lead titanate (PbTiO3) (No. 11), biaxial ε∥ = +3%, (100) plane by DD-PBE0+SOC -> theoretical band gap 4.28 eV
nickel diantimonide (NiSb2) (No. 225), lattice parameters set to PtSb2 values by PBEsol+DMFT -> theoretical band gap 0.00 eV
potassium aluminum telluride (KAlTe2) (No. 140) by evGW@r2SCAN -> theoretical band gap 3.24 eV
Fe2Si (P-3m1), +1% biaxial strain in the (0001) plane by HISS -> theoretical band gap 0.00 eV